mBJ predicts that a neutral missing hydrogen atom (v_H) in NaCu2H2Se2O10 (space group No. 12) (34 atoms/cell) has a net μ_spin per cell of 3 μ_B and a maximum site-projected spin moment of 0.873 μ_B.
DFT-r2SCAN gives substitutional lead on the antimony site (Pb_Sb) in RbLi2SbBr6 (space group No. 148) (1 of 4 replaced) a net μ_spin per cell of 1 μ_B and a maximum site-projected spin moment of 0.169 μ_B.
DFT (LDA) gives a neutral missing nitrogen atom (v_N) (site 4 of 6) in ScGa4AlN6 (space group No. 156) (36 atoms/cell) a net μ_spin per cell of 1 μ_B and a maximum site-projected spin moment of 0.130 μ_B.
TASK gives Sb substituting for S in CsAuS (space group Cmcm) (1 in 8) a net μ_spin per cell of 0.998 μ_B and a maximum site-projected spin moment of 0.322 μ_B.
PBEsol+SOC predicts that P substituting for O (site 3 of 6) in Bi2S3O12 (space group C2/c) (1 in 24) has a net μ_spin per cell of 1 μ_B, a maximum site-projected spin moment of 0.386 μ_B and a maximum absolute local orbital moment of 0.007 μ_B.
r2SCAN+D4 predicts that substitutional sulfur on the iodine site (S_I) in Rb3OI (space group No. 221) (1 of 8 replaced) has a net μ_spin per cell of 1 μ_B and a maximum site-projected spin moment of 0.138 μ_B.
TASK predicts that substitutional cobalt on the calcium site (Co_Ca) in Ca2Al2O5 (space group No. 46) (1 of 8 replaced) has a net μ_spin per cell of 2.999 μ_B and a maximum site-projected spin moment of 2.715 μ_B.
DFT-PBEsol predicts that substitutional cobalt on the silicon site (Co_Si) (next to 4 Si) in GeSi2 (space group No. 53) (1 of 16 replaced) (remark: doubtful) has a net μ_spin per cell of 0.105 μ_B and a maximum site-projected spin moment of 0.055 μ_B.
MGGAC gives a neutral Ca interstitial in Ca2CdI6 (space group P-31m) (27-atom cell) (remark: doubtful: the moment doesn't fit the electron count, so bands are partly filled on this k-mesh) a net μ_spin per cell of 1.456 μ_B and a maximum site-projected spin moment of 0.174 μ_B.
r2SCAN+D3(BJ) gives substitutional selenium on the iodine site (Se_I) in CaI2 (space group No. 166) (1 of 24 replaced) a net μ_spin per cell of 1 μ_B.
DFT (LDA) predicts that a neutral missing arsenic atom (v_As) (site 5 of 6) in InAl7As8 (space group No. 25) (32 atoms/cell) (remark: doubtful: the moment doesn't fit the electron count, so bands are partly filled on this k-mesh) has a net μ_spin per cell of 0.773 μ_B and a maximum site-projected spin moment of 0.052 μ_B.
DFT-r2SCAN predicts that a neutral chromium antisite on the copper site (Cr_Cu) in CrPt6Cu (space group No. 225) (32 atoms/cell) (remark: doubtful) has a net μ_spin per cell of 14.92 μ_B.
DFT (LDA) gives substitutional indium on the silicon site (In_Si) in ZnSiO3 (space group No. 62) (25% In doping) (remark: doubtful: the moment doesn't fit the electron count, so bands are partly filled on this k-mesh) a net μ_spin per cell of 0.735 μ_B and a maximum site-projected spin moment of 0.112 μ_B.
DFT-r2SCAN gives substitutional aluminum on the germanium site (Al_Ge) in Ba2ZrGeO6 (space group No. 225) (1 of 4 replaced) (remark: doubtful) a net μ_spin per cell of 0.332 μ_B and a maximum site-projected spin moment of 0.031 μ_B.
r2SCAN+D3(BJ)-ATM predicts that a neutral Cl vacancy (15-fold site) in Ba7F12Cl2 (space group P-6) (42-atom cell) has a net μ_spin per cell of 1 μ_B and a maximum site-projected spin moment of 0.016 μ_B.
r2SCAN+rVV10 predicts that the neutral manganese self-interstitial (Mn_i) in BaMnS2O8 (space group No. 150) (36 atoms/cell) has a net μ_spin per cell of 18 μ_B and a maximum site-projected spin moment of 4.170 μ_B.
PBEsol+U gives M-GdNbO4 a net μ_spin per cell of 28 μ_B and a maximum site-projected spin moment of 6.847 μ_B.
DFT-r2SCAN gives substitutional nitrogen on the oxygen site (N_O) (site 4 of 6) in MgO (space group No. 156) (1 of 24 replaced) a net μ_spin per cell of 1 μ_B and a maximum site-projected spin moment of 0.682 μ_B.
SOGGA predicts that a neutral missing fluorine atom (v_F) (site 1 of 6) in a sheet of CaSb2F12 (30 atoms/cell) has a net μ_spin per cell of 1 μ_B and a maximum site-projected spin moment of 0.281 μ_B.
PBEsol+D3(BJ) predicts that substitutional selenium on the bromine site (Se_Br) in a sheet of LaBrI2 (1 of 8 replaced) has a net μ_spin per cell of 1 μ_B and a maximum site-projected spin moment of 0.703 μ_B.
DFT-PBEsol gives a neutral P interstitial in In2Al3P4Sb (space group Cm) (30-atom cell) a net μ_spin per cell of 0.946 μ_B and a maximum site-projected spin moment of 0.173 μ_B.
DFT-r2SCAN gives substitutional iron on the iridium site (Fe_Ir) in SrIr2O6 (space group No. 162) (1 of 6 replaced) (remark: doubtful: two programs disagree under PBEsol) a net μ_spin per cell of 5.01 μ_B.
DFT-PBEsol predicts that a neutral missing cadmium atom (v_Cd) (site 3 of 4) in Mg2Cd4ZnSe7 (space group No. 160) (42 atoms/cell) (remark: doubtful) has a net μ_spin per cell of 0.226 μ_B and a maximum site-projected spin moment of 0.079 μ_B.
PBEsol+SOC predicts that Mn substituting for Mg (site 1 of 3) in wadsleyite (Mg2SiO4) (space group Imma) (1 in 8) has a net μ_spin per cell of 4.999 μ_B, a maximum site-projected spin moment of 4.414 μ_B and a maximum absolute local orbital moment of 0.000 μ_B.
DFT-r2SCAN gives substitutional indium on the magnesium site (In_Mg) (4-fold site) in RbMg4Sb3 (space group No. 166) (1 of 16 replaced) (remark: doubtful: the moment doesn't fit the electron count, so bands are partly filled on this k-mesh) a net μ_spin per cell of 0.556 μ_B and a maximum site-projected spin moment of 0.100 μ_B.
r2SCAN+rVV10 predicts that a neutral missing yttrium atom (v_Y) in YSeF (space group No. 129) (24 atoms/cell) (remark: doubtful: the moment doesn't fit the electron count, so bands are partly filled on this k-mesh) has a net μ_spin per cell of 0.778 μ_B and a maximum site-projected spin moment of 0.374 μ_B.
PBEsol+D3 gives a neutral missing arsenic atom (v_As) in Ca2MgPAs (space group No. 36) (30 atoms/cell) (remark: doubtful: the moment doesn't fit the electron count, so bands are partly filled on this k-mesh) a net μ_spin per cell of 0.652 μ_B and a maximum site-projected spin moment of 0.021 μ_B.
BEEF-vdW gives substitutional germanium on the iron site (Ge_Fe) in epsilon-FeSi (1 of 16 replaced) a net μ_spin per cell of 2 μ_B and a maximum site-projected spin moment of 0.499 μ_B.
mBEEF gives substitutional titanium on the strontium site (Ti_Sr) (10-fold site) in palmierite-type Sr3V2O8 (1 of 6 replaced) a net μ_spin per cell of 2 μ_B and a maximum site-projected spin moment of 1.639 μ_B.
DFT-PBEsol predicts that substitutional vanadium on the molybdenum site in La2MoO6 (space group No. 14) (1 of 4 replaced) has a net μ_spin per cell of 1 μ_B and a maximum site-projected spin moment of 0.239 μ_B.
BEEF-vdW predicts that a neutral missing hydrogen atom (v_H) in BaP2O4H4 (space group No. 68) (44 atoms/cell) has a net μ_spin per cell of 1 μ_B and a maximum site-projected spin moment of 0.249 μ_B.
DFT-r2SCAN gives substitutional cobalt on the manganese site (Co_Mn) (15-fold site) in Mn5Si3 (space group No. 193) (1 of 20 replaced) (remark: doubtful: the cells may be in different spin or electronic states, so their differences needn't come from the stated change) a net μ_spin per cell of 46.99 μ_B.